Within r2SCAN+rVV10, Sn₄Bi₃ in R3̄m, rhombohedral is found to have a width of the photon-energy range with hyperbolic dispersion of 0.00 eV and a mean imaginary part of the interband dielectric function from 800 to 2500 nm of 114.
Within r2SCAN+rVV10, La3P2S in Immm is found to have a width of the photon-energy range with hyperbolic dispersion of 0.00 eV and a mean imaginary part of the interband dielectric function from 800 to 2500 nm of 0.28.
Within r2SCAN+rVV10, LaAtBr in Cmcm, orthorhombic is found to have a width of the photon-energy range with hyperbolic dispersion of 0.40 eV and a mean imaginary part of the interband dielectric function from 800 to 2500 nm of 3.8.
Within r²SCAN, Mg₆AgIn₂ in C2/m, monoclinic is found to have a width of the photon-energy range with hyperbolic dispersion of 0.00 eV and a mean imaginary part of the interband dielectric function from 800 to 2500 nm of 57.
SrCa₂Pd₈Pt in R3̄m, rhombohedral was studied in r²SCAN, where its width of the photon-energy range with hyperbolic dispersion equals 0.00 eV and its mean imaginary part of the interband dielectric function from 800 to 2500 nm equals 43.
Within r²SCAN, LaRh₂In₅ in Immm, orthorhombic is found to have a width of the photon-energy range with hyperbolic dispersion of 0.00 eV and a mean imaginary part of the interband dielectric function from 800 to 2500 nm of 36.
Mn3Fe in P4/mmm was studied in r²SCAN, where its width of the photon-energy range with hyperbolic dispersion equals 0.00 eV and its mean imaginary part of the interband dielectric function from 800 to 2500 nm equals 30.
Within r²SCAN, Y₂Cu₄Ga₃Ge in P4̄m2, tetragonal is found to have a width of the photon-energy range with hyperbolic dispersion of 0.00 eV and a mean imaginary part of the interband dielectric function from 800 to 2500 nm of 29.
SrLa2Ag3 in P4/mmm was studied in r²SCAN, where its width of the photon-energy range with hyperbolic dispersion equals 0.00 eV and its mean imaginary part of the interband dielectric function from 800 to 2500 nm equals 26.
Y₆RuS₄ in Cmcm, orthorhombic was studied in r²SCAN, where its width of the photon-energy range with hyperbolic dispersion equals 0.00 eV and its mean imaginary part of the interband dielectric function from 800 to 2500 nm equals 36.
Within r²SCAN, RhCu₃Ga₃ in P6₃/m, hexagonal is found to have a width of the photon-energy range with hyperbolic dispersion of 0.00 eV and a mean imaginary part of the interband dielectric function from 800 to 2500 nm of 34.
Within r²SCAN, Sr₃Ni₄Cu₂P₆ in Immm, orthorhombic is found to have a width of the photon-energy range with hyperbolic dispersion of 0.00 eV and a mean imaginary part of the interband dielectric function from 800 to 2500 nm of 27.
Within r²SCAN, Cu₆Zn in R3̄, rhombohedral is found to have a width of the photon-energy range with hyperbolic dispersion of 0.00 eV and a mean imaginary part of the interband dielectric function from 800 to 2500 nm of 8.2.
Within r²SCAN, ZnIn₄ in I4/m, tetragonal is found to have a width of the photon-energy range with hyperbolic dispersion of 0.00 eV and a mean imaginary part of the interband dielectric function from 800 to 2500 nm of 41.
Within r²SCAN, V₃Mn₂Rh in P4/mmm, tetragonal is found to have a width of the photon-energy range with hyperbolic dispersion of 0.00 eV and a mean imaginary part of the interband dielectric function from 800 to 2500 nm of 40.
Y2RhCu2 in C2/m was studied in r²SCAN, where its width of the photon-energy range with hyperbolic dispersion equals 0.00 eV and its mean imaginary part of the interband dielectric function from 800 to 2500 nm equals 37.
Within r²SCAN, CaCo₂Ga₅ in Immm, orthorhombic is found to have a width of the photon-energy range with hyperbolic dispersion of 0.00 eV and a mean imaginary part of the interband dielectric function from 800 to 2500 nm of 36.
Mg₂NiAu₄ in I4/mmm, tetragonal was studied in r²SCAN, where its width of the photon-energy range with hyperbolic dispersion equals 0.00 eV and its mean imaginary part of the interband dielectric function from 800 to 2500 nm equals 55.
Sr2Pt3CuGa4 in P-4m2 was studied in r²SCAN, where its width of the photon-energy range with hyperbolic dispersion equals 0.00 eV and its mean imaginary part of the interband dielectric function from 800 to 2500 nm equals 43.
BaPdCu in P-6m2 was studied in r²SCAN, where its width of the photon-energy range with hyperbolic dispersion equals 0.00 eV and its mean imaginary part of the interband dielectric function from 800 to 2500 nm equals 10.
Within r²SCAN, LaYPt₄Sn₂ in P6̄m2, hexagonal is found to have a width of the photon-energy range with hyperbolic dispersion of 0.00 eV and a mean imaginary part of the interband dielectric function from 800 to 2500 nm of 30.
Ca₂MgPd₃Ge₄ in P4̄m2, tetragonal was studied in r²SCAN, where its width of the photon-energy range with hyperbolic dispersion equals 0.00 eV and its mean imaginary part of the interband dielectric function from 800 to 2500 nm equals 32.
Pd₅AlP in P4/mmm, tetragonal was studied in r²SCAN, where its width of the photon-energy range with hyperbolic dispersion equals 0.00 eV and its mean imaginary part of the interband dielectric function from 800 to 2500 nm equals 38.
CaPd₄As₂ in Cmmm, orthorhombic was studied in r²SCAN, where its width of the photon-energy range with hyperbolic dispersion equals 0.00 eV and its mean imaginary part of the interband dielectric function from 800 to 2500 nm equals 35.
Within r²SCAN, Rh4Zn5Ge in C2/m is found to have a width of the photon-energy range with hyperbolic dispersion of 0.00 eV and a mean imaginary part of the interband dielectric function from 800 to 2500 nm of 30.
Ag₂ZnAl in P2/m, monoclinic was studied in r²SCAN, where its width of the photon-energy range with hyperbolic dispersion equals 0.00 eV and its mean imaginary part of the interband dielectric function from 800 to 2500 nm equals 32.
ZrCu2Zn3 in P63/mmc was studied in r²SCAN, where its width of the photon-energy range with hyperbolic dispersion equals 0.00 eV and its mean imaginary part of the interband dielectric function from 800 to 2500 nm equals 43.
Within r²SCAN, Ba₃Au₄Zn₂ in C2/m, monoclinic is found to have a width of the photon-energy range with hyperbolic dispersion of 0.00 eV and a mean imaginary part of the interband dielectric function from 800 to 2500 nm of 21.
La5Pd2Al in I4/mcm was studied in r²SCAN, where its width of the photon-energy range with hyperbolic dispersion equals 0.00 eV and its mean imaginary part of the interband dielectric function from 800 to 2500 nm equals 55.
Within r²SCAN, Mg₁₄AlSb in P6̄m2, hexagonal is found to have a width of the photon-energy range with hyperbolic dispersion of 0.00 eV and a mean imaginary part of the interband dielectric function from 800 to 2500 nm of 85.
Within r²SCAN, WPd₆Pt in Amm2, orthorhombic is found to have a width of the photon-energy range with hyperbolic dispersion of 0.00 eV and a mean imaginary part of the interband dielectric function from 800 to 2500 nm of 75.
Within r²SCAN, Mg₄TiZn₅ in P4/mmm, tetragonal is found to have a width of the photon-energy range with hyperbolic dispersion of 0.00 eV and a mean imaginary part of the interband dielectric function from 800 to 2500 nm of 65.